DFT results

crystal, symmetry, system, theory, result
β-Ga2O3, C2/m, "Li on Ga's site next to S on O's site, charge 0, on the Ga site with 4 O at 1.84 to 1.87 Å and the O site with 3 Ga at 1.84 to 1.94 Å, atom: Li with 4 O at 1.81 to 2.34 Å, 1 S at 2.52 Å and 1 Ga at 2.58 Å, part of the defect", r²SCAN, Bader charge of Li (ground state) 0.85 e
α-quartz SiO2, P3221, "Mg on Si's site next to interstitial Li, charge -1, atom: Li with 4 O at 1.86 to 2.06 Å, part of the defect", r²SCAN, Bader charge of Li (ground state) 0.86 e
Mo3Si, #223, Li atom occupying a Mo lattice site, r²SCAN, Bader charge of Li 0.83 e; magnetic moment of Li 0 μB; relaxation volume -2.2 Å³; shortest Li-Mo distance 2.41 Å; shortest Li-Si distance 2.67 Å
TaN, #187, Li_i diffusion, r²SCAN, Bader charge of Li (at the transition state) 0.74 e; magnetic moment of Li (at the transition state) 0 μB; relaxation volume (at the transition state) 10.4 Å³; shortest Li-N distance (at the transition state) 1.60 Å; shortest Li-Ta distance (at the transition state) 1.88 Å
Au, #225, "vacancy-assisted Li migration, substituting for Au, as a complex with a vacant Au site", r²SCAN, Bader charge of Li (in the lowest state) 0.88 e; magnetic moment of Li (in the lowest state) 0 μB; relaxation volume (in the lowest state) -10.8 Å³; shortest Li-Au distance (in the lowest state) 2.85 Å
B1 MgO, -, "Ga atom occupying a Mg lattice site adjacent to a Li atom occupying a Mg lattice site, charge 0, atom: Li with 6 O at 2.12 to 2.19 Å, part of the defect", r²SCAN, Bader charge of Li (ground state) 0.86 e